Computed values

Formula & Symmetry & Case & Functional & Remark & Result & lab value \\
\hline
Sr$_{2}$ZrTiO$_{6}$ & P4/mmm & - & WC & doubtful: it includes the strain energy of another functional's geometry & formation energy -3.29 eV/atom & - \\
ordered Hg$_{0.5}$Zn$_{0.5}$Te & P3m1 & - & PET-MAD-S 1.6 (machine-learned potential) & - & volume 31.9 Å³/atom & - \\
LuZn$_{3}$PAs$_{2}$ & P$\bar{6}$m2 & - & PET-MAD-S 1.6 (machine-learned potential) & without LO-TO splitting & highest zone-center phonon frequency 364 cm-1 & - \\
LCO & #186 & - & PBEsol & - & energy relative to the R-3m structure 18.08 meV/atom & - \\
SnGeSi2O8 & C2 & -2% biaxial strain in the (010) plane & MACE-MPA-0 (machine-learned potential) & - & energy relative to the unstrained cell 1.778 meV/atom; mean in-plane stress, positive in tension -0.839 GPa & - \\
WMo2 & Fmmm & -0.75% biaxial strain in the (001) plane & PBE & - & lowest optical phonon at the zone centre (negative if imaginary) 126.5 cm⁻¹ & - \\
ordered Zr$_{0.5}$Ti$_{0.5}$Cr$_{2}$ & P$\bar{3}$m1 & - & PBE & - & volume 14.3 Å³/atom & - \\
ZrWMo2N4 & P2/m & -1.5% uniaxial strain along [010] & RPBE & - & calculated band gap 0.00 eV & - \\
rock-salt NaCl & Fm-3m & +3% uniaxial strain along [111], other dimensions held & PBEsol & - & lowest optical phonon at the zone centre (negative if imaginary) 157.3 cm⁻¹; mean electronic relative permittivity 2.545; long-wavelength refractive index (mean over directions) 1.595; birefringence (extraordinary less ordinary index) 0.003 & unstrained NaCl (Fm-3m): electronic permittivity = 2.25 (table mostly at 300 K); unstrained NaCl (halite, cubic, Fm-3m): refractive index = 1.544 (at 589 nm) \\
alpha-GeTe & R3m & - & PET-MAD-S 1.6 (machine-learned potential) & - & lowest optical phonon at the zone centre (negative if imaginary) 111.8 cm⁻¹ & - \\
GaBAsSb & P3m1 & - & PBEsol & - & volume 19.5 Å³/atom & - \\
K$_{2}$LiFeF$_{6}$ & P$\bar{3}$m1 & - & PBE & doubtful & hole mass (harmonic mean over directions) 8.346 m_e & - \\
Sn$_{2}$Ge$_{2}$P$_{2}$IBr & - & isolated sheet & PBEsol & - & hole mass (harmonic mean over directions) 0.501 m_e & - \\
BiTaS$_{2}$Se$_{2}$ & P3m1 & at a pressure of 1.5 GPa & PBE+D3(BJ) & - & lattice constant a 3.464 Å; lattice constant c 12.45 Å; density 7.854 g/cm³; mean distance to the nearest neighbour 2.652 Å; shortest distance from Se to its first shell of neighbours 2.620 Å; longest distance from Se to its first shell of neighbours 2.965 Å & - \\
alpha-cristobalite SiO$_{2}$ & P4$_{1}$2$_{1}$2 & +2.4% biaxial strain in (001), no Poisson relaxation & PET-MAD-S 1.6+D3(BJ) (machine-learned potential) & - & energy relative to the unstrained cell 3.062 meV/atom; mean in-plane stress, positive in tension 1.432 GPa & - \\
In4TeSeS2 & #156 & - & r2SCAN+D4 & - & mean electron effective mass 0.11 m_e & - \\